Sc4Ag2InAl (space group R-3m), neutral vacant scandium site (next to 4 Ag, 1 Al, 3 In and 6 Sc), 32-atom cell, from the pure elements by PBEsol => ΔE_f 1.94 eV
Hf2SnS4Se2 (space group Cm), neutral vacant hafnium site (site 2 of 2), 27-atom cell, from the pure elements by rev-vdW-DF2 => ΔE_f 6.27 eV
K2PtCl6-type Rb2HfCl6, neutral hafnium self-interstitial, 36-atom cell, from the pure elements by r²SCAN (remark: doubtful: it includes the strain energy of another functional's geometry) => ΔE_f 4.32 eV
In4PAs2Sb (space group P1), neutral interstitial copper atom, 32-atom cell, from the pure elements by HSE06 (remark: doubtful: it includes the strain energy of another functional's geometry) => ΔE_f 1.38 eV